Computed values

Formula & System & Theory & Remark & (+2/0) charge transition level above the VBM of 4H-SiC [eV] \\
\hline
regular C-C bond with added O near the interface of SiO2 on the polar faces of 4H-SiC (model 4) & 1.1 Å into the 4H-SiC from interface 1, the Si face, (0001), of 4H-SiC against SiO2 & TASK & one site in one model; the passivant doesn't stay bonded at the defect; the defect moves or rebonds away from this site; includes a wider rearrangement of the stack; the same calculation in HSE06 missed its lab check & 0.54 \\